Calculated properties

gas-phase dissociative ionization e⁻ + Si(NMe2)(OEt) → Si(NMe2)⁺ + OEt + 2 e⁻ | B2GP-PLYP-D3(BJ)//ωB97X-D3(BJ) (remark: not checked against measurements; a structure keeps a stray imaginary mode) | thermodynamic threshold energy at 0 K 10.91 eV
second activated complex formed when an aqueous H₂PO₄⁻ ion cleaves the silicon–oxygen bond of the SiO₂ model compound Si(OH)₂F-OSiH₃, 3 further explicit waters, etchant at 1 mol/L, associative path; at this point: H transfer | B3LYP-D4/C-PCM | length of the Si–O bond to the leaving group 1.882 Å | magnitude of the imaginary frequency ν‡ 474 cm⁻¹
4H-SiC(112̄0)/SiO₂ interface structure, O vacancy (charge 0; 0.6 Å into the amorphous SiO2 from the interface; nearest its centre are C at 1.3 Å, Si at 1.4 Å and O at 2.3 Å) in a stack | PBEsol on HSE06 geometries (remark: atoms' shifts narrowly missed their lab check; one small model of the interface) | Si 2p ΔBE due to the defect (initial state, single atom, r = 3.5 Å from the defect centre) -0.02 eV | defect-induced Si 2p BE shift without final-state effects (mean of 2 atoms 3.6 Å from the defect center) 0.01 eV | C 1s ΔBE due to the defect (initial state, single atom, r = 3.6 Å from the defect centre) -0.11 eV | O 1s ΔBE due to the defect (initial state, single atom, r = 3.7 Å from the defect centre) 0.06 eV
process e⁻ + Ti(NH₂)₄ → Ti(NH₂)₃ + NH₂⁻ (dissociative attachment, gas phase) | ωB97M-V//ωB97X-D3(BJ) (remark: not checked against measurements) | thermodynamic threshold energy at 0 K 2.85 eV
cubic iridium (Fm3̄m), open [112̄] step on the (111) surface, unreconstructed monatomic step, vicinal (243) surface, terrace width 8.1 Å, Ir atom with coordination number 8 (cutoff 3.25 Å) | PBEsol | displacement Δz from the ideal bulk site along the outward normal of the vicinal surface -0.11 Å | mean signed deviation of bond lengths from their bulk values -1.6 % | occupied d-band center relative to the Fermi level -3.10 eV
hexagonal cobalt (P6₃/mmc), isolated [21̄1̄0] nanowire with a diameter of 0.61 nm, made, 7-atom repeat unit | PBEsol (remark: not checked against measurements) | E − E_bulk per atom at 0 K 1.297 eV/atom | excess energy per unit nominal surface area at 0 K 3.08 J/m2
hexagonal YAgPb (P6̄2m), DFT-r2SCAN optimised crystal structure | LAK | G/A (ballistic) across (0001) 0.0912 ×10¹⁵ S/m² | G/A (ballistic) across (101̄0) 0.0531 ×10¹⁵ S/m² | G/A (ballistic) across (112̄0) 0.0529 ×10¹⁵ S/m² | G/A (ballistic) across (101̄1) 0.0844 ×10¹⁵ S/m²
the first transition state in the aqueous cleavage of the Ge-S bond of Ge(OH)3-SGeH3 (a cluster model of sulfur-passivated germanium) by water, 3 further explicit waters, in pure water, associative path; at this point: Ge-O forms and 2 H transfers | B3LYP-D4/C-PCM | length of the Ge–S bond to the leaving group 2.278 Å | magnitude of the imaginary frequency ν‡ 626 cm⁻¹ | length of the forming Ge–O bond 1.950 Å | bond angle between the attacking and departing groups 89 degrees
indium phosphide, W at the In position, 1 × 10^20 defects per cm^3, each with charge +1 and 2 unpaired electrons, no phonon scattering by free carriers | HSE06 (partly with r2SCAN force constants) + T-matrix and Boltzmann transport (remark: the same calculation in r2SCAN missed its lab check on dopants that give free carriers; the defect's scattering is probably a little low; leaves out scattering by the defect's spin or reorientation) | lattice thermal conductivity κ_L at 200 K 53.3 W/(m·K) | lattice thermal conductivity κ_L at 400 K 29.7 W/(m·K) | lattice thermal conductivity κ_L at 600 K 20.0 W/(m·K)
reaction Ti(CH3NCH2)(N(CH3)2)2(Cp)* → Ti(N(CH3)2)2(Cp)* + CH3NCH2* on Al-terminated Al3Ti(110) | r2SCAN+rVV10//rev-vdW-DF2 (remark: this method puts whole depositions too far uphill; may include the slab's own magnetism) | reaction energy relative to isolated adsorbed species, without coadsorbate interactions -1.02 eV
reaction CH₂C(CH₂)C(CH₂)CH₂* → CH₂C(CH)C(CH₂)CH₂* + H* on Ru/Si-terminated CsCl-type RuSi(110) | rev-vdW-DF2 (remark: not checked against measurements) | reaction energy relative to isolated adsorbed species, without coadsorbate interactions 0.50 eV
an adlayer of acac on Si-terminated CoSi2(111), 1.12 nm² cell, acac: acetylacetonate | RPBE//rev-vdW-DF2 (remark: not checked against measurements; the surface itself rearranges; the thin slab's top layer has slid) | adsorbate formation energy, averaged over all adsorbates at 4.5/nm², with respect to CH₄(g), H₂O(g) and H₂(g) 7.15 eV | adsorbate formation energy, averaged over all adsorbates at 5.4/nm², with respect to CH₄(g), H₂O(g) and H₂(g) 7.65 eV
amorphous In-Ga-Zn oxide (In:Ga:Zn = 2:1:2), O atom (neighbours Ga at 1.82 Å (which has 4 O), Zn at 1.99 Å (4 O), In at 2.06 Å (5 O)), defect-free, quenched sample 1 | LAK ΔSCF on r2SCAN geometries (remark: not checked against measurements; a learned potential made the glass) | O 1s core-level binding energy shift relative to the O average in the defect-free film -0.10 eV
bare NiAl(110), O atom (bonded to C, and to Al of the surface; one of 2 alike) of intact adsorbed Cr(CO)6, coverage 1.08 per nm² | r2SCAN ΔSCF on r2SCAN+rVV10 geometries (remark: its lab check passed, but had no case like this; at best metastable, as a reacted form is lower) | E_B(O 1s) (E_F = 0, calibrated to one experimental line) 531.66 eV
monoclinic hafnium oxide (P2₁/c), baddeleyite form with β = 100° and a < b < c, stretched by the same strain in all directions in the (001) plane, thickness unconstrained | r²SCAN | strain energy E_s at biaxial strain ε = 6% 101.5 meV atom⁻¹
wz-Al₀.₇₅Sc₀.₂₅N alloyed with P at an anion fraction of 8.33%, relaxed lattice parameters and positions (zero stress), one Al₃₆Sc₁₂P₄N₄₄ SQS, no configurational averaging | r2SCAN+rVV10 | volume per cation 23.62 Å³ | c/a axial ratio 1.531 | ū (cell-averaged internal parameter) 0.3960
a-Si₃N₄ with an areal density of 4.3 per nm² for NH₂ and 4.3 per nm² for NH, reaction MoF6 → MoF5* + F* at a full inhibitor layer of acetic acid (bound by AcOH + NH2* → C2H3O2* + NH3; 4.3 per nm²), less one molecule per cell,, 1.16 nm² supercell, gas pressure 10 Pa | transition-state theory on HSE06-D3(BJ)//r2SCAN+rVV10 (remark: not checked against measurements; its edge-sharing tetrahedra may be unusually reactive; one patch of a glass that a learned potential made; the product can fall back, so it assumes a further step that takes 1 s; the slab has a lower form; with estimated vibrations) | log10 of the site-normalised net rate (s⁻¹) at 250 °C, parallel reactions not considered -2.7 | log10 of the site-normalised net rate (s⁻¹) at 400 °C, parallel reactions not considered -5.2 | log10 of the site-normalised net rate (s⁻¹) at 550 °C, parallel reactions not considered -6.7
electron-attachment-induced fragmentation of vapor-phase GeF₂Cl₂ into GeFCl₂⁻ and neutral F | B2GP-PLYP-D3(BJ)//ωB97X-D3(BJ) (remark: not checked against measurements) | thermodynamic threshold energy at 0 K 1.37 eV
hafnon (hafnium silicate), Ga at the Hf position, using elemental reference phases for the atomic chemical potentials | HSE06 (remark: a hybrid suits this metal reservoir poorly; not checked against measurements) | defect formation energy at mid-gap 6.83 eV | equilibrium charge state for a mid-gap Fermi level -1 e | formation energy (charge +1, Fermi level at VBM) 8.65 eV | formation energy (charge -1, Fermi level at VBM) 10.44 eV | formation energy (charge -2, Fermi level at VBM) 16.75 eV | formation energy (charge -3, Fermi level at VBM) 23.11 eV
TiN(001)/a-HfO₂/TiN(001) stack with 5.2 extra O atoms per nm², interstitial O (1.8 Å into the amorphous HfO2 from the electrode's outer plane; nearest its centre are O at 0.0 Å, Ti at 1.8 Å and Hf at 2.2 Å) in a stack | PBEsol on r2SCAN geometries (remark: atoms' shifts narrowly missed their lab check; one small model of the interface; the stack has a lower, rebuilt form; includes a wider rearrangement of the stack; atoms move off their sites) | Ti 2p ΔBE due to the defect (initial state, single atom, r = 1.8 Å from the defect centre) -0.06 eV | defect-induced Hf 4f BE shift without final-state effects (mean of 2 atoms 2.2 Å from the defect center) -0.17 eV | O 1s ΔBE due to the defect (initial state, single atom, r = 2.4 Å from the defect centre) 0.02 eV | O 1s ΔBE due to the defect (initial state, single atom, r = 2.6 Å from the defect centre) -0.06 eV | initial-state N 1s core-level shift (CLS) in binding energy due to the defect for a single atom at 2.8 Å from its centre (lower in value of 2 inequivalent sites there) -0.11 eV | defect-induced ΔE_B(N 1s) (initial state, one atom 2.8 Å from the defect center, higher of 2 distinct values there) -0.04 eV
Ru(0001), with a quarter layer of O in hcp hollows (2×2), B atom (bonded to 3 C, and to O of the surface) of intact adsorbed BMe3, coverage 0.99 per nm² | RPBE ΔSCF on r2SCAN+rVV10 geometries (remark: its lab check passed, but had no case like this) | E_B(B 1s) (E_F = 0, calibrated to one experimental line) 188.50 eV
gas-phase reaction HfCl4 + HF → HfFCl3 + HCl | r2SCAN-D4//PBE0-D3(BJ) | enthalpy of reaction at 298 K -25.3 kJ mol⁻¹
gas-phase reaction GeH3(NH2) → GeH2(NH2) + H | r2SCAN-D4//PBE0-D3(BJ) | bond dissociation enthalpy at 298 K 323.6 kJ mol⁻¹
gas-phase dissociative ionization e⁻ + NEt → CH3CHN + H⁺ + 2 e⁻, parent molecule: ethylnitrene | r2SCAN-D4//ωB97X-D3(BJ) (remark: not checked against measurements) | thermodynamic threshold energy at 0 K 14.93 eV